Calculated properties

ZrHf$_2$S [Cmcm, #63]
functional: r2SCAN
CIELAB lightness L*: 79
a* coordinate in CIELAB color space: 0.00
colour coordinate b*: 6
C*$_{ab}$: 6

D03 GaFe$_3$
functional: r2SCAN
CIELAB lightness L*: 80
a* coordinate in CIELAB color space: -1
colour coordinate b*: 6
C*$_{ab}$: 6

AgCuSc$_2$ [P4/mmm, #123]
functional: r2SCAN
CIELAB lightness L*: 66
a* coordinate in CIELAB color space: 11
colour coordinate b*: 3
C*$_{ab}$: 11

AgAu4 [I4/m]
functional: r2SCAN
CIELAB lightness L*: 87
a* coordinate in CIELAB color space: 13
colour coordinate b*: 27
C*$_{ab}$: 30

ZrMg$_3$Sc$_4$ [P4/mmm, #123]
functional: r2SCAN
CIELAB lightness L*: 78
a* coordinate in CIELAB color space: 1
colour coordinate b*: 2
C*$_{ab}$: 2

Au$_3$Ge$_4$ [C2/m, #12]
functional: r2SCAN
CIELAB lightness L*: 87
a* coordinate in CIELAB color space: 0.00
colour coordinate b*: 2
C*$_{ab}$: 2

Co3Ga [I4/mmm]
functional: r2SCAN
CIELAB lightness L*: 82
a* coordinate in CIELAB color space: -2
colour coordinate b*: 10
C*$_{ab}$: 10

Ti$_2$CO [I4$_1$/amd, #141]
functional: r2SCAN
CIELAB lightness L*: 75
a* coordinate in CIELAB color space: 5
colour coordinate b*: 25
C*$_{ab}$: 26

Ti$_3$CSe [Cmcm, #63]
functional: r2SCAN
CIELAB lightness L*: 76
a* coordinate in CIELAB color space: 3
colour coordinate b*: 6
C*$_{ab}$: 7

MgZrIn2 [P4/mmm]
functional: r2SCAN
CIELAB lightness L*: 78
a* coordinate in CIELAB color space: 1
colour coordinate b*: -1
C*$_{ab}$: 1

AlGa$_2$Ca [Pnma, #62]
functional: r2SCAN
CIELAB lightness L*: 78
a* coordinate in CIELAB color space: -2
colour coordinate b*: -4
C*$_{ab}$: 4

Au$_2$Pd$_5$La$_5$ [C2/m, #12]
functional: r2SCAN
CIELAB lightness L*: 73
a* coordinate in CIELAB color space: 2
colour coordinate b*: 6
C*$_{ab}$: 6

Pt3Ag [Cmmm]
functional: r2SCAN
CIELAB lightness L*: 87
a* coordinate in CIELAB color space: 1
colour coordinate b*: 5
C*$_{ab}$: 5

Bi$_2$GaIn$_6$ [Amm2, #38]
functional: r2SCAN+rVV10
CIELAB lightness L*: 91
a* coordinate in CIELAB color space: -1
colour coordinate b*: 0.00
C*$_{ab}$: 1

Pt$_2$Co$_3$V$_3$ [Pmmm, #47]
functional: r2SCAN
CIELAB lightness L*: 83
a* coordinate in CIELAB color space: -1
colour coordinate b*: -2
C*$_{ab}$: 2

GaNi$_3$La$_2$ [P6$_3$/mmc, #194]
functional: r2SCAN
CIELAB lightness L*: 82
a* coordinate in CIELAB color space: -3
colour coordinate b*: 7
C*$_{ab}$: 8

OsNiLa [Imma, #74]
functional: r2SCAN
CIELAB lightness L*: 80
a* coordinate in CIELAB color space: 0.00
colour coordinate b*: 4
C*$_{ab}$: 4

Sr3PdPt6B2 [R-3m]
functional: r2SCAN
CIELAB lightness L*: 78
a* coordinate in CIELAB color space: 4
colour coordinate b*: 7
C*$_{ab}$: 8

Pd$_6$La$_2$As [R-3m, #166]
functional: r2SCAN
CIELAB lightness L*: 75
a* coordinate in CIELAB color space: -3
colour coordinate b*: 3
C*$_{ab}$: 5

Pt$_3$Ge$_2$Si$_2$ [C2/m, #12]
functional: r2SCAN
CIELAB lightness L*: 79
a* coordinate in CIELAB color space: -2
colour coordinate b*: 5
C*$_{ab}$: 5

half-Heusler lanthanum platinum bismuthide [F-43m, #216]
functional: r2SCAN+rVV10
CIELAB lightness L*: 79
a* coordinate in CIELAB color space: -6
colour coordinate b*: 26
C*$_{ab}$: 27

Au$_2$Se [P4/nmm, #129]
functional: r2SCAN+rVV10
CIELAB lightness L*: 66
a* coordinate in CIELAB color space: 1
colour coordinate b*: -5
C*$_{ab}$: 5

ZnPd$_6$Mg$_5$ [Immm, #71]
functional: r2SCAN
CIELAB lightness L*: 82
a* coordinate in CIELAB color space: 2
colour coordinate b*: 9
C*$_{ab}$: 9

AuLaAs [P6$_3$/mmc, #194]
functional: r2SCAN
CIELAB lightness L*: 70
a* coordinate in CIELAB color space: 6
colour coordinate b*: -5
C*$_{ab}$: 8